{"formula": "LaNi2SnSi", "sg": "I4mm", "xc": "LDA", "mean density of states in a window of roughly ±0.2 eV centred on EF [states/eV per atom]": 0.776}
{"formula": "SnSiGe2", "sg": "P3m1, trigonal", "case": "substitutional indium on the silicon site (In_Si) (site 3 of 3), substituted fraction x = 1/9", "xc": "PBE", "substitutional energy [eV]": 0.0}